Tetrakis(dimethylamido)hafnium adsorbed on a full inhibitor layer of 1,2,4-triazole (bound by triazole + OH* → C2H2N3* + H2O; 4.2 per nm²), less one molecule per cell, on amorphous HfO2 with 6.7×10¹⁴ OH/cm² (1.19 nm² cell, gas at 10 Pa) was studied in transition-state theory on r2SCAN+rVV10 (remark: not checked against measurements; one patch of a glass that a learned potential made; with estimated vibrations), where its log10(θ) at adsorption-desorption equilibrium for the intact molecule, 250 °C, reactions ignored equals -9.4.
Tricarbonyl(trimethylenemethane)ruthenium adsorbed on a full inhibitor layer of benzoic acid (bound by PhCOOH + OH* → C7H5O2* + H2O; 3.4 per nm²), less one molecule per cell, on amorphous SiO2 with 4.1×10¹⁴ OH/cm² (1.45 nm² cell, gas at 10 Pa) was studied in transition-state theory on optB88-vdW//r2SCAN+rVV10 (remark: not checked against measurements; one patch of a glass that a learned potential made; the slab has a lower form; with estimated vibrations), where its log10(θ) at adsorption-desorption equilibrium for the intact molecule, 250 °C, reactions ignored equals -4.1.
(ethylcyclopentadienyl)(pyrrolyl)ruthenium adsorbed on a full inhibitor layer of butanethiol (bound by BuSH → C4H9S* + ½ H2; 5.6 per nm²), less one molecule per cell, on clean (100) surface of TiN (1.78 nm² cell, gas at 10 Pa) was studied in transition-state theory on optB88-vdW//r2SCAN+rVV10 (remark: not checked against measurements; the reference layer relaxed to a lower form; with estimated vibrations), where its log10(θ) at adsorption-desorption equilibrium for the intact molecule, 250 °C, reactions ignored equals -7.9.
Within transition-state theory on optB88-vdW//r2SCAN+rVV10, H2 adsorbed on a full inhibitor layer of octylphosphonic acid (bound by OctPO3H2 → PC8H18O3* + ½ H2; 5.4 per nm²) on clean (110) facet of W (1.48 nm² cell, gas at 10 Pa) (remark: r2SCAN+rVV10 missed its lab check on layers' densities and losses) is found to have a log10(θ) at adsorption-desorption equilibrium for the intact molecule, 250 °C, reactions ignored of -11.1.
Tetrakis(dimethylamido)hafnium adsorbed on a full inhibitor layer of (dimethylamino)dimethyl(octyl)silane (bound by SiMe2(nOct)(NMe2) → SiC12H28N* + ½ H2; 1.9 per nm²), less one molecule per cell, on clean (0001) facet of Ru (1.57 nm² cell, gas at 10 Pa) was studied in transition-state theory on rev-vdW-DF2//r2SCAN+rVV10 (remark: not checked against measurements; a better pose may have been missed; the reference layer relaxed to a lower form; with estimated vibrations), where its log10(θ) at adsorption-desorption equilibrium for the intact molecule, 250 °C, reactions ignored equals -6.1.
Within transition-state theory on rev-vdW-DF2//r2SCAN+rVV10, dicarbonyl(cyclopentadienyl)(ethyl)ruthenium adsorbed on a full inhibitor layer of butanethiol (bound by BuSH → C4H9S* + ½ H2; 6.1 per nm²) on clean (111) facet of Cu (1.48 nm² cell, gas at 10 Pa) (remark: not checked against measurements; with estimated vibrations) is found to have a log10(θ) at adsorption-desorption equilibrium for the intact molecule, 250 °C, reactions ignored of -11.4.